{"formula": "amorphous InGaZnO4 of low density (4.75 g/cm³)", "case": "O atom (bonded to 3 In; 3.32 Å from the defect) at interstitial H (charge -1; as H on metal; nearest metals Ga at 1.6 Å, In at 2.9 Å, Zn at 2.9 Å, In at 3.1 Å and Zn at 3.1 Å)", "xc": "LAK on r²SCAN geometries", "remark": "such values missed their lab check; a learned potential made the glass; the structure isn't a minimum in HSE06; usually not the lowest form at this charge; includes a lasting rearrangement of the glass", "¹⁷O QCC (C_Q) [MHz]": 2.55}